[B2GP-PLYP-D3(BJ)//ωB97X-D3(BJ)] gas-phase dissociative electron attachment e⁻ + BH2(NEtMe) → BH2 + NEtMe⁻ (remark: not checked against measurements): thermochemical threshold energy at 0 K = 4.98 eV
[CCSD(T)//ωB97X-D3(BJ)] gas-phase ion-pair formation e⁻ + Si(iPr)F2 → Si(iPr)F⁺ + F⁻ + e⁻ (remark: not checked against measurements): thermochemical threshold energy at 0 K = 10.22 eV
[r2SCAN-D4//ωB97X-D3(BJ)] gas-phase dissociative ionization e⁻ + GaCl3(NMe3) → GaCl3 + NMe3⁺ + 2 e⁻ (remark: not checked against measurements): thermochemical threshold energy at 0 K = 9.11 eV
[B2GP-PLYP-D3(BJ)//ωB97X-D3(BJ)] the gas-phase dissociative electron attachment e⁻ + SnOI → SnO⁻ + I (remark: not checked against measurements): thermochemical threshold energy at 0 K = -0.01 eV
[CCSD(T)//ωB97X-D3(BJ)] gas-phase DEA reaction CFCl2Br + e⁻ → CCl2Br⁻ + F (remark: not checked against measurements): thermochemical threshold energy at 0 K = 2.28 eV
[B2GP-PLYP-D3(BJ)//ωB97X-D3(BJ)] gas-phase ion-pair formation e⁻ + AlBr3(PMe3) → AlBr3⁻ + PMe3⁺ + e⁻ (remark: not checked against measurements): thermochemical threshold energy at 0 K = 7.87 eV
[CCSD(T)//ωB97X-D3(BJ)] the gas-phase dissociative electron attachment e⁻ + SeCl3 → SeCl2⁻ + Cl (remark: not checked against measurements): thermochemical threshold energy at 0 K = -1.42 eV
[PBE0-D3(BJ)//ωB97X-D3(BJ)] the gas-phase dissociative ionization e⁻ + ZrF2(NMe2) → ZrF2 + NMe2⁺ + 2 e⁻ (remark: not checked against measurements; a ground state's spin is unsure; the ion is taken intact, though it has a lower isomer): thermochemical threshold energy at 0 K = 12.72 eV